Computed values

- Ag₂Cu₄AsPS₈ [No. 6]: PET-OMat-S (machine-learned potential) volume 19.4 Å³ per atom
- Mg2Cu4SiGeS6Se2 [Cm]: PBEsol volume 19.5 Å³ per atom